DFT results

[HSEsol] Li2MgPb intermetallic [P6_3/mmc], (0001) slab, 8.6 Å film (remark: doubtful: the k-mesh, or the interpolation on it, may be too coarse): work function = 3.21 eV
[PBE] HFeSe2 [Pnnm], (010) slab, 8.9 Å film: work function = 4.78 eV
[r2SCAN] Ti2HfCN2 [Imm2], (010) slab, 4.3 Å film: work function = 2.62 eV
[AM05] cobalt nickel silicide (CoNiSi2) [P2_1], (001) slab, 13.3 Å film: work function = 4.65 eV
[LDA] Si, sheet (remark: doubtful): work function = 4.76 eV
[LDA] HfTi intermetallic [C2], (100) slab, 6.6 Å film: work function = 3.33 eV
[PBE] FeB-type YNi, (010) slab, 4.1 Å film (remark: doubtful): work function = 3.07 eV
[optB88-vdW] titanium platinum silicide (TiPtSi) [Pnma], (010) slab, 3.8 Å film: work function = 4.40 eV
[PBE+D4] SbGaSe2Te [R3m], two-dimensional crystal, 2 layers (remark: doubtful): work function = 4.06 eV
[r2SCAN] Ni3Sn2Bi2 [C2/m], (001) surface, 15.7 Å film: work function = 4.16 eV
[PBEsol] WRuO4 [Cmmm], (010) surface, 3.4 Å film: work function = 5.84 eV
[r2SCAN] CoAl5 intermetallic [P2/m], (001) slab, 6.5 Å film: work function = 4.14 eV
[r2SCAN+rVV10] zirconium titanium nitride (ZrTi2N3) [P-3m1], (10-10) slab, 10.6 Å film: work function = 4.09 eV
[PBE+D3(BJ)] orthorhombic Ta2NiSe5, two-dimensional crystal, 1 layer: work function = 4.91 eV
[LDA] copper oxide (CuO) [P4_2/mmc], (101) slab, 10.3 Å film: work function = 5.86 eV; vs lab value: CuO (C2/c): work function = 5.34 eV (photoemission)
[LDA] MoAsBr [R3m], two-dimensional crystal, 4 layers (remark: doubtful): work function = 5.86 eV
[PBEsol] Fe2Ni [Cmme], (110) surface, 3.5 Å film (remark: doubtful: the cell's symmetry or starting geometry may have kept it from a lower structure): work function = 4.44 eV
[LDA] titanium molybdenum nitride (TiMoN2) [P-3m1], (10-10) slab, 9.8 Å film: work function = 4.23 eV
[rev-vdW-DF2+U] titanium iridium oxide (TiIrO4) [Cmmm], (100) slab, 12.8 Å film: work function = 6.13 eV
[PBE] NbPSe [Immm], (100) slab, 5.1 Å film: work function = 4.64 eV
[LDA] rock-salt MnO, (001) slab, 8.9 Å film (remark: not the ground state): work function = 2.88 eV
[PBEsol] titanium tantalum carbide (TiTaC2) [R-3m], (11-20) slab, 9.3 Å film: work function = 4.07 eV
[PBEsol] LiAuSn2 intermetallic [P-3m1], (10-10) slab, 15.0 Å film (remark: doubtful): work function = 3.92 eV
[PBEsol] zirconium titanium carbide (ZrTiC2) [Pmmn], (010) slab, 7.2 Å film: work function = 3.95 eV
[PBEsol] MgI2, Li substituting for Mg in a sheet, 1 in 12: work function = 6.35 eV
[r2SCAN+rVV10] ZrSnS2Se2 [Pm], sheet, 3 layers (remark: doubtful): work function = 6.30 eV
[AM05] In2TeSe [P4/mmm], (110) slab, 6.1 Å film: work function = 4.51 eV
[PBEsol] Be2MnCo intermetallic [Fm-3m], (110) slab, 5.6 Å film: work function = 5.01 eV
[PBE] NiAs-type PtPb, (11-20) slab, 6.5 Å film: work function = 4.19 eV
[rev-vdW-DF2] RuIr intermetallic [R-3m], (11-20) slab, 4.0 Å film: work function = 4.95 eV
[r2SCAN] Ni2SiGe [Pmc2_1], (010) slab, 11.5 Å film: work function = 4.38 eV
[PW91] tantalum niobium carbide (TaNbC2) [P-6m2], (11-20) slab, 7.6 Å film: work function = 3.84 eV